The (102) surface of Ag2InGaTe4 [I-42m] (ending in Ag2InGaTe4 over Ag2InGaTe4, from the bulk band edges) was studied in HSE06, where its CBM depth below vacuum equals 4.66 eV.
Within HSE06, MoN2(0001) [P63/mmc] (terminated by N over Mo, from the bulk band edges) is found to have a CBM depth below vacuum of 5.43 eV.